DFT results

With r²SCAN+rVV10 with HSE06 band edges, we obtain for the Bi2In4S9(001) [P21/m]/ZnGeAs2(110) [I-42d] interface (remark: this method missed its lab check) a conduction band offset (Bi2In4S9 relative to ZnGeAs2) of -0.38 eV.

Calculations on HgNpSnBr6 (space group #149) with r²SCAN+rVV10 yield a zz component of the Hg electric-field-gradient tensor in its principal axis system of -0.53 ×10²¹ V/m², a η_Q(Hg) of 0.00, a size of the Hg NMR quadrupolar coupling C_Q of 4.97 MHz, a highest NQR transition frequency for Hg of 2.48 MHz and a zz component of the Sn electric-field-gradient tensor in its principal axis system of 0.084 ×10²¹ V/m².

Calculations on InAsS (space group #11) with r²SCAN+rVV10 yield a vibrational Helmholtz energy A_vib at 200 K of 2 meV per atom.

With r²SCAN + SOC, we obtain for Ba2ZnHfS5 (space group Cmc21) (remark: The undoped crystal's own electrons and holes change the coefficient by 10 μV/K or more up to 10¹⁸ per cm³ at 900 K, and the second set's often at heavier doping and lower temperature too. Those values hang on the gap, and on giving electrons and holes the same relaxation time. r2SCAN usually makes a gap too narrow. HSE06 gives these bands a gap of 1.90 eV) an undoped Seebeck coefficient at 600 K in the density-of-states scattering model of -982 μV/K.

With DFT (r2SCAN), we obtain for CeP (space group #65) a magnetization M of 0.00 Bohr magnetons per atom.

With r²SCAN + SOC, we obtain for CdMnIn2Cl6 (space group #148) a Mn orbital moment for magnetization along [0.96 1 0] of 0.004 Bohr magnetons and a Mn orbital moment for magnetization along [1 −0.87 −0.54] of 0.004 Bohr magnetons.

Calculations on CaNiN (space group #123) with DFT (r2SCAN) yield a magnetization M of 0.00 Bohr magnetons per atom.

With r²SCAN with HSE06 band edges, we obtain for the N_O defect in Ca2Hf7O16 (space group #148) (site 6c at 0 0 0.43, in the growth that favours it most) a formation energy (E_F = E_g/2) of 1.23 eV.

With r²SCAN with hybrid band edges, we obtain for Ti0.9Ta0.1O2.05/InAlAs2 (remark: a learned potential made the glass; this method failed its lab check) a conduction-band offset ΔE_c (Ti0.9Ta0.1O2.05 minus InAlAs2) of 0.412 eV.

Calculations on positive charge carriers (holes) in LaTe3 (space group #63) with HSE06 + SOC yield a thermopower S with 1e+18 carriers/cm³ at 900 K of -1 μV/K, a thermopower S with 1e+19 carriers/cm³ at 900 K of -1 μV/K, a thermopower S with 1e+20 carriers/cm³ at 900 K of -1 μV/K and a thermopower S with 1e+21 carriers/cm³ at 900 K of -1 μV/K.

With HSE06 + SOC, we obtain for the AlP0.375As0.625–Al0.5625In0.4375P heterointerface on GaAs(001) a conduction band offset (Al0.5625In0.4375P relative to AlP0.375As0.625) of 0.185 eV.

With r²SCAN+rVV10, we obtain for CsEuHgTe3 (space group #63) a size of the Eu NMR quadrupolar coupling C_Q of 45.4 MHz, a highest NQR transition frequency for Eu of 12.3 MHz, a zz component of the Hg electric-field-gradient tensor in its principal axis system of -14.0 ×10²¹ V/m², a η_Q(Hg) of 0.49, a size of the Hg NMR quadrupolar coupling C_Q of 131 MHz and a highest NQR transition frequency for Hg of 68.2 MHz.

With DFT (r2SCAN), we obtain for the Mössbauer signal from 193Ir nuclei in CsTlIrF6 (space group #149) a quadrupole splitting ΔE_Q of Ir of 6.91 mm/s, a zz component of the Ir electric-field-gradient tensor in its principal axis system of 44.8 ×10²¹ V/m² and a η_Q(Ir) of 0.00.

With DFT (r2SCAN), we obtain for the Mössbauer signal from 197Au nuclei in Ba6IrPt2Au (space group #146) a quadrupole splitting ΔE_Q of Au of -0.85 mm/s, a zz component of the Au electric-field-gradient tensor in its principal axis system of -8.05 ×10²¹ V/m² and a η_Q(Au) of 0.00.

Calculations on Zn vacancy in ZnGaAlO4 (space group Imma) with DD-RSH-CAM yield a (2+/1+) CTL above the VBM of 2.21 eV.

With r²SCAN+rVV10, we obtain for Fr5Pt3N3 (space group #189) a light transmittance τ_v of a 10 nm layer of 69 %.